Computed values

rhombohedral SnSr2I6 (R-3m), Bi(Sn), 1-in-4 replacement | rVV10 (remark: doubtful: the moment doesn't fit the electron count, so bands are partly filled on this k-mesh) | net spin moment of the cell 0.556 μB | largest spin moment on one atom 0.199 μB
triclinic MnNa2P2O7 (P-1), Cd(Na) (5-fold site), 1-in-8 replacement | PBEsol (remark: doubtful: two programs disagree under PBEsol) | net spin moment of the cell 19 μB
cubic TiMnF6 (Fm-3m), Cl(F), 1-in-24 replacement | LDA | net spin moment of the cell 20 μB | largest spin moment on one atom 4.522 μB
cubic AgBC4N4 (P-43m), Cl(C), with 6.25% chlorine | TASK | net spin moment of the cell 1 μB | largest spin moment on one atom 1.141 μB
monoclinic RbH4VO2F4 (C2/c), neutral H(i), supercell of 24 atoms | r2SCAN | net spin moment of the cell 5 μB | largest spin moment on one atom 2.158 μB
monoclinic InSeO3F (P21/m), As(O) (2-fold site), 1-in-12 replacement | r2SCAN | net spin moment of the cell 1 μB | largest spin moment on one atom 0.433 μB
Ga4Al3N7 (R3m), C substituting for N (site 7 of 7), 14.3% C | r²SCAN+rVV10 (remark: doubtful) | net spin moment of the cell 0.237 μB | largest spin moment on one atom 0.115 μB
Rb2Mn3Se4 (Ibam), neutral Mn vacancy (site 1 of 2), 36-atom cell | PBEsol (remark: not the ground state) | net spin moment of the cell 53 μB | largest spin moment on one atom 4.269 μB